Computed values

the complexation equilibrium [Cd(H2O)7]²⁺ + C4H4O6²⁻ ⇌ [Cd(C4H4O6)(H2O)5] + 2 H2O in water (ligand, in any protonation state: L-tartrate) was studied in LC-ωPBE-D3(BJ)/SMD//B3LYP-D4 with no outer waters (remark: the same calculation in ωB97M-V/SMD missed its lab check; the method's mean absolute error on like measurements is 8.8 log units), where its base-10 logarithm of the binding constant K at 25 °C equals 7.1. Within B2GP-PLYP-D3(BJ)//ωB97X-D3(BJ), the gas-phase ion-pair formation e⁻ + Ta(NtBu)(NH2) → Ta(NH2)⁻ + NtBu⁺ (rearranged) + e⁻ (remark: not checked against measurements; spin-contaminated) is found to have a thermodynamic threshold energy at 0 K of 12.03 eV. A C atom (in C4H10AlO; bonded to H, O and 2 C) of reacted AlMe2(OiPr) (split into C4H10AlO (on Ir and O) and CH3 (on O)) on Ir(111) with a quarter monolayer of O adsorbed at fcc hollows in a (2×2) pattern (surface concentration Γ = 0.98 nm⁻²) was studied in PBEsol ΔSCF on r²SCAN+rVV10 geometries (remark: not checked against measurements; other products may be lower), where its core-level C 1s binding-energy shift (relative to C bonded to H, O and 2 C in gaseous AlMe2(OiPr), after adding the adsorbate-free surface's work function) equals -0.26 eV. Within rev-vdW-DF2, SiCl2F adsorbed on Si-terminated PtSi(011) (axes b < a < c) (remark: this method missed its lab check) is found to have a ΔEf [HF(g)/SiH4(g)/HCl(g)/H2(g) reference] of -3.85 eV. Within B2GP-PLYP-D3(BJ)//ωB97X-D3(BJ), the Cl-loss channel forming SiCl(NH2)2⁻ in DEA to gaseous SiCl2(NH2)2 (remark: not checked against measurements) is found to have a thermodynamic threshold energy at 0 K of 3.39 eV. an isolated neutral P–Ti atom pair (lowest-energy state found, classical scattering from the repulsive branch, as a function of c.m. collision energy) was studied in scalar-relativistic CCSD(T) (remark: not checked against measurements; less sure, as one determinant describes the pair poorly), where its σm at 100 eV equals 3.18 Å², its σm at 300 eV equals 1.89 Å², its σm at 1000 eV equals 0.850 Å² and its σm at 3000 eV equals 0.376 Å². Within r²SCAN, the complex formed by a C-for-O substitution and the H interstitial in beta-gallium sesquioxide (charge -1, on the O site with 3 Ga at 1.84 to 1.94 Å, atom: O with 4 Ga at 1.83 to 2.19 Å, 2.8 Å from the defect) is found to have a net Bader charge on O in the ground state of -1.31 e and a shift in the QTAIM atomic charge of O from its value in the defect-free crystal of 0.00 e. the gas-phase reaction TeMeCl → TeMe + Cl was studied in a collision-limit estimate on CCSD(T)//PBE0-D3(BJ) (remark: not checked against measurements; spin-orbit coupling is treated only roughly), where its upper bound on log10(k∞/s⁻¹) at 200 °C equals -11.8, its upper bound on log10(k∞/s⁻¹) at 300 °C equals -7.0 and its upper bound on log10(k∞/s⁻¹) at 400 °C equals -3.6.